indium gallium zinc oxide (space group P2/m, #10), Fe atom occupying a Ga lattice site, ordered cations, spin moment of 4 μB in the +1 charge state and 5 μB in the 0 charge state; DD-r²SCAN; configuration coordinate displacement ΔQ for the +1/0 transition 1.88 amu^½ Å; maximum atomic displacement between charge states +1 and 0 0.19 Å
wurtzite GaN with Be on 6.25% of the cation sites and compensating vacancies on 2.08% of the N sites, no applied stress, one SQS realization with cell contents Ga45Be3N47; r²SCAN+rVV10 (remark: not checked against measurements); thickness-mode electromechanical coupling coefficient kt² 1.7 %
BCl3 on clean β-Si3N4(0001), coverage 0.67 per nm², reacted: split into BCl2 (on N and Si) and Cl (on Si), 1 B-Cl bond opened; HSE06-D3//r²SCAN+rVV10 (remark: not checked against measurements; the surface is metastable, as it has a lower form; other products may be lower); reaction energy for chemisorption from the gas, with reaction at the surface (negative = exothermic) -4.60 eV
In-terminated InAs(001)/HfO2 heterostructure, Hf atom (bonded to 5 O at 1.94 to 2.11 Å; 2.0 Å into the amorphous HfO2 from the interface) in a stack; HSE06 (remark: one small model of the interface); IAO atomic charge of hafnium in the electronic ground state 1.53 e
pristine (100) surface of TiN, reaction MoCl5 → MoCl4* + Cl* at a full inhibitor layer of 1,2,4-triazole (bound by triazole → C2H2N3* + ½ H2; 5.6 per nm²), less one molecule per cell,, cell footprint 1.78 nm²; rev-vdW-DF2//r²SCAN+rVV10 (remark: not checked against measurements; its electronic state is in doubt); adsorbed-product state energy with respect to the isolated reactants -2.42 eV
Al on Hf's site in a stack of amorphous HfO2 between W(110) electrodes with 6.2 more O per nm², 3.1 Å from the electrode's outer plane at interface 1, in the amorphous HfO2, at a site bonded to 7 O, 8.8×10¹³ per cm²; r2SCAN (remark: one site in one model; includes a wider rearrangement of the stack; only its sign was checked against measurements); ΔSBH for electrons (positive = increase in effective work function) 0.15 eV
gaseous NF2, name: nitrogen difluoride; ωB97M-V//ωB97X-D3(BJ); cation relaxation energy (E_relaxed − E_neutral geometry) -0.54 eV; E(anion//anion) − E(anion//neutral) -0.58 eV
wurtzite-structure AlN with 33.3% of its cation sites occupied by Lu, stress-free, Al32Lu16N48 SQS supercell, one configuration, monodomain; r²SCAN+rVV10; clamped-ion contribution to the piezoelectric constant e33 -0.49 C/m2; e33 − e33^(0), with e33^(0) the clamped-ion term 2.65 C/m2; C33 (clamped-ion) 369 GPa
Si-Si cleavage reaction between F⁻(aq) and the Si(OH)F2-SiH3 cluster model of silicon, 3 additional explicit water molecules, 1 M etchant, associative mechanism; PBE0-D3(BJ)/SMD//B3LYP-D4 (remark: this method missed its lab check; the change with temperature is unreliable); log₁₀(k_TST/s⁻¹) per bond (80 °C, [etchant] = 1 M) 1.5
amorphous Al2O3 on amorphous InGaZnO4, Al atom (bonded to 1 F at 1.73 Å and 3 O at 1.74 to 1.75 Å; bonded to the added F; 3.7 Å into the amorphous Al2O3 from the interface) at an O vacancy with added F (charge +1; 2.3 Å into the amorphous Al2O3 from the interface) in a stack; HSE06 ΔSCF (remark: atoms' shifts narrowly missed their lab check; one small model of the interface; the frozen core made Al's shifts 12% off in test molecules); Al 2p core-level shift (CLS) referenced to the same atom in the defect-free cell 0.71 eV
reaction MoCp(CO)2(NO)(g) + 4/3 O3(g) → Mo(s) + 7 CO(g) + 5/2 H2(g) + 1/2 N2(g); optB88-vdW//rev-vdW-DF2 (remark: this method missed its lab check, putting depositions too far uphill); ΔE_elec of reaction -3.58 eV; reaction Gibbs energy at 200 °C with all gaseous species at partial pressures of 1 bar -9.74 eV; reaction Gibbs energy at 300 °C with all gaseous species at partial pressures of 1 bar -10.85 eV; reaction Gibbs energy at 400 °C with all gaseous species at partial pressures of 1 bar -11.96 eV
perovskite compound SrTiO3, (111) film clamped to the lattice of SrRuO3, space group C2/c, pseudocubic axes a ≤ b ≤ c, single domain at 0 K and fixed strain; LDA (remark: the same calculation in r2SCAN+rVV10 missed its lab check; a very soft mode makes the permittivity uncertain normal to the film; functionals disagree over twofold along one direction; functionals disagree on whether it's polar; its symmetry isn't settled; omits the quantum motion that keeps real SrTiO3 non-polar); average total (electronic + ionic) dielectric constant 3580; out-of-plane ε(0) 9060; static εr (E ∥ a) 3660; zero-frequency dielectric constant for E ∥ b 3540; c-axis static dielectric constant 3540
amorphous InGaZnO_x (In/Ga/Zn molar ratio 5/1/6), In atom (with a share of the trapped electrons; neighbours O at 2.18, 2.19 and 2.21 Å; nearest metal Zn at 2.62 Å; 5.62 Å from the defect) at interstitial H (charge -1; as a hydroxyl; nearest metals Zn at 2.3 Å, Zn at 2.3 Å, Zn at 2.5 Å, In at 2.6 Å and Ga at 2.7 Å); r2SCAN (remark: not checked against measurements; a learned potential made the glass; it may ionize in a larger cell; metals trap two of the electrons, and in HSE06 such forms are almost never as stable as charge +1; includes a lasting rearrangement of the glass; without the cell's charged background, about 0.2 eV higher per unit of positive charge; with the core hole its sign may differ); In 1s BE shift (initial state only) vs. mean In BE of the defect-free film 0.21 eV; initial-state In 1s core-level binding energy shift relative to the same atom in the defect-free structure 0.19 eV
Σ3 (55-1)/(117)[1-10] asymmetric tilt GB in B1-TaC; PBEsol (remark: not checked against measurements; a lower structure may exist); separation energy 4.31 J/m²
dissociative electron capture by gaseous TeOCl2 to give TeCl2 + O⁻; CCSD(T)//ωB97X-D3(BJ) (remark: not checked against measurements); 0 K thermochemical limit for the reaction 2.38 eV
(2×1)-reconstructed Si(100) surface with one Si–OH and one Si–H per dimer, all Si–OH on the same side of the row, F atom (in C4F5; bonded to C; F-C 1.32 Å; one of 4 alike) of reacted hexafluorobutadiene (split into C4F5 (on Si) and F (on Si)), coverage 0.85 × 10¹⁴ cm⁻²; r²SCAN+rVV10 (remark: other products may be lower); vertical distance above the highest heavy atom of the adsorbate-free surface 2.2 Å
gaseous Mo(NtBu), name: (tert-butylimido)molybdenum; r²SCAN-D4//ωB97X-D3(BJ) (remark: the singlet is spin-contaminated, so the true gap is probably about twice this; a ground state's spin is unsure); electronic energy difference (singlet minus triplet) 0.06 eV
the gas-phase reaction Mg(OEt)2 → MgH(OEt) + MeCHO; transition-state theory on ωB97M(2)//PBE0-D3(BJ) (remark: not checked against measurements; the saddle lies below the separated products); common logarithm of the unimolecular rate coefficient in the high-pressure limit (s⁻¹), 200 °C -1.4; common logarithm of the unimolecular rate coefficient in the high-pressure limit (s⁻¹), 300 °C 1.2; common logarithm of the unimolecular rate coefficient in the high-pressure limit (s⁻¹), 400 °C 3.1
wurtzite-structure AlN containing 16.7 at.% calcium and 16.7 at.% hafnium relative to total cations, (0001) film, biaxial strain ε = +3%, one Al32Ca8Hf8N48 quasirandom cell, no domain walls; r2SCAN (remark: the same calculation in r2SCAN+rVV10 missed its lab check); clamped-film piezoelectric coefficient d33,f along the film normal 13.88 pm/V
wurtzite GaN doped with Sc (25% of all cation sites), with the dopants filling adjacent c-planes in sequence, Ga36Sc12N48 cell at its equilibrium lattice parameters; HSE06; a-axis lattice parameter 3.259 Å; c lattice parameter 5.267 Å
C (space group Fd-3m), in biaxial tension in (111), equal strains in the plane, free along its normal; RPBE; in-plane Cauchy stress (σ1 + σ2)/2 under 24% biaxial strain 87.7 GPa
one added water molecule (whole or as two hydroxyls) in amorphous In-Zn oxide (In:Zn = 1:5), charge 0, as two hydroxyls, with O bonded to Zn at 1.94 Å, Zn at 1.98 Å, Zn at 2.30 Å, and O bonded to Zn at 1.97 Å, Zn at 2.16 Å, Zn at 2.22 Å; r2SCAN (remark: a learned potential made the glass); largest harmonic vibrational wavenumber with only the defect atoms free to move 3306 cm-1; average Bader charge of those O atoms -1.29 e
amorphous Ga-Zn-O with Ga:Zn = 5:1, Ga atom (bonded to 4 O at 1.83 to 1.92 Å), defect-free, melt-quenched sample 2; HSE06 on r²SCAN geometries (remark: such values missed their lab check; a learned potential made the glass); ⁷¹Ga quadrupolar coupling constant C_Q -11.7 MHz
a-ZrO2, reaction Zr-O + H2O → Zr-OH + H-O of one molecule with one Zr-O bond, for one representative 2.05 Å Zr–O bond, attacked Zr coordinated by 7 O, leaving O by 3 Zr, at 98° and 140° to the breaking bond; transition-state theory on r²SCAN+rVV10 (remark: not checked against measurements; a learned potential made the glass; other bonds change too; the attacked bond doesn't fully break; no tunnelling or back reaction); pre-exponential factor including the ZPE term at 25 °C (log10 of the value in s⁻¹) 14.1; pre-exponential factor including the ZPE term at 400 °C (log10 of the value in s⁻¹) 13.6; pre-exponential factor including the ZPE term at 900 °C (log10 of the value in s⁻¹) 13.5
wurtzite-structure Ga0.75Sc0.25N with 16.7% of its cation sites occupied by Y, zero external stress, single Ga28Sc12Y8N48 SQS cell, lowest-lying free (unconstrained) switching path found, 48-f.u. cell; HSE06 on r²SCAN+rVV10 geometries (remark: not checked against measurements); ferroelectric switching barrier 56.3 meV per formula unit
aqueous cleavage of the Sn-O bond of Sn(OH)3-OIn(OH)2(H2O) (a cluster model of an oxide of In, Ga, Zn or Sn, such as IGZO or ITO) by HF2⁻, 3 additional explicit water molecules, 1 M etchant, pathway in which the metal first binds the incoming group; ωB97M-V/C-PCM//B3LYP-D4 (remark: this method missed its lab check; includes the metal's uptake of water; the metal may hold too few waters; forms with a further bridge, which can be much lower, were left out); G_rel of the product complex (25 °C, reference: infinitely separated reactants) -118.2 kJ mol⁻¹
germanium, substitutional Mn, N↑ − N↓ equivalent to 3 μB at q = 0 and 4 μB at q = -1; HISS (remark: may be a broken-symmetry spin state; this method missed its lab check); E(0/-1) - E_VBM 0.23 eV; E_CBM - E(0/-1) 0.83 eV; vs expt.: Ge (Fd-3m): defect level above the valence band = 0.16 eV (for Mn, deep acceptor), defect level below the conduction band = 0.37 eV (for Mn, acceptor, Hall and photoconductivity)
OH-terminated amorphous SiO2 (4.1 OH nm⁻²), reaction O-[C4H12NSi]* + WF6 → O-WF5* + [C4H12NSi]F at a full inhibitor layer of bis(dimethylamino)dimethylsilane (bound by SiMe2(NMe2)2 + H* → SiC4H12N* + C2H7N; 2.1 per nm²), less one molecule per cell,, surface cell area 1.45 nm², p = 10 Pa; transition-state theory on HSE06-D3(BJ)//r²SCAN+rVV10 (remark: not checked against measurements; one patch of a glass that a learned potential made; the reference layer relaxed to a lower form; the slab has a lower form; with estimated vibrations); log₁₀ of the net reaction rate per surface site (s⁻¹) at 250 °C, side reactions ignored -18.0; log₁₀ of the net reaction rate per surface site (s⁻¹) at 400 °C, side reactions ignored -14.1; log₁₀ of the net reaction rate per surface site (s⁻¹) at 550 °C, side reactions ignored -11.6
O2 molecule at an interstitial site in amorphous InGaZnO with an In:Ga:Zn ratio of 1:2:1, site: beside a void, form at q = 0: triplet O2, metal bonds: none on either O; HSE06 (relaxed in HSE06) (remark: a learned potential made the glass; not checked against measurements, and a related check on crystals missed; one site in one model); E_CBM - E(0/-2) 0.42 eV; E_CBM - E(0/-1) 0.59 eV; E_CBM - E(-1/-2) 0.25 eV
amorphous InGaZnO_x (In/Ga/Zn molar ratio 4/2/3), O atom (bonded to 2 In and 1 Zn; 2.88 Å from the defect) at interstitial H (charge -1; as a hydroxyl; nearest metals Zn at 2.6 Å, In at 2.6 Å, In at 2.7 Å, Ga at 2.8 Å and Ga at 3.1 Å); HSE06 on r²SCAN geometries (remark: such values missed their lab check; a learned potential made the glass; it may ionize in a larger cell; metals trap two of the electrons, and in HSE06 such forms are almost never as stable as charge +1); ¹⁷O quadrupole coupling constant (C_Q) 5.66 MHz
H2* → 2 H* on F-precovered Ir(111) (13.6 F/nm²), 1.03 nm² of surface per periodic cell; r²SCAN+rVV10//rev-vdW-DF2 (remark: the same calculation in rev-vdW-DF2 missed its lab check on clean surfaces' barriers); activation barrier relative to the adsorbed reactant 0.35 eV; reverse activation barrier from the separately adsorbed products 0.36 eV; transition-state energy referenced to the vapour-phase reactant -0.75 eV
gaseous CMe2, name: dimethylcarbon; ωB97M-V//ωB97X-D3(BJ) (remark: not checked against measurements; a ground state's spin is unsure); ionisation energy (vertical) 8.32 eV; first adiabatic ionization energy 7.54 eV